Computed values

formula & symmetry & case & measured & theory & result \\
\hline
LaAuO & P4/nmm & (103) surface & - & r²SCAN & surface energy σ 0.71 J/m^2 \\
YAl$_{2}$N$_{3}$ & Cmc2$_{1}$ & - & - & r²SCAN & shear modulus μ 82 GPa; elastic modulus (E) 214 GPa \\
Ba7Ir2O13 & C2 & - & - & HSE06 & calculated VBM–CBM gap 1.90 eV \\
Sc$_{9}$Co$_{4}$Ga$_{2}$Ge & P4/mmm & - & - & r²SCAN & calculated VBM–CBM gap 0.00 eV \\
HgSe & P1 & no spin & HgSe (F-43m): band gap = 0.0 eV (zero-gap material) & r²SCAN+rVV10 & calculated minimum vertical gap between the valence and conduction bands 0.44 eV \\
TlNdS$_{2}$ & R$\bar{3}$m & - & - & r²SCAN+rVV10 & average volume per atom 27.6 Å³ per atom \\
ZrMnZn$_{4}$ & F$\bar{4}$3m & (110) surface & - & r²SCAN & surface energy σ 1.36 J/m^2 \\
TaBe & Cmcm & (010) surface & - & r²SCAN & E$_{vac}$ − E$_{F}$ 3.61 eV \\
Nd$_{8}$PoO$_{3}$(AsO$_{4}$)$_{7}$F & P1 & - & - & r²SCAN & average volume per atom 13.5 Å³ per atom \\
CoPt$_{2}$Sn$_{3}$ & P6$_{3}$/mmc & (10$\bar{1}$0) surface & - & r²SCAN & surface energy σ 1.15 J/m^2 \\
Rb2Zn2O3 & C2/m & Li on Zn's site & - & r²SCAN, against HSE06's band edges & energy of the defect's acceptor level (E$_{VBM}$ = 0) 1.22 eV; deepest defect level measured from the nearest band edge 1.22 eV \\
SrAl$_{4}$O$_{7}$ & C2/c & - & - & r²SCAN & bulk elastic modulus 113 GPa \\
RhTaO$_{4}$ & P2 & - & - & HSE06 & calculated minimum vertical gap between the valence and conduction bands 2.93 eV; bandgap calculated with spin–orbit coupling (SOC) 2.88 eV \\
NaLi2Mg6Ga3Te12 & P1 & - & - & HSE06 & calculated minimum vertical gap between the valence and conduction bands 1.49 eV; bandgap calculated with spin–orbit coupling (SOC) 1.26 eV \\
BeCoAlO$_{4}$ & Pnma & - & - & r²SCAN & formation energy per atom -2.48 eV atom⁻¹ \\
Sr$_{3}$GeO & R$\bar{3}$ & - & - & r²SCAN & density 4.08 g cm⁻³; energy relative to competing phases 281 meV per atom; atomization energy per atom 3.74 eV atom⁻¹; D(E$_{F}$) 0.55 per eV per atom \\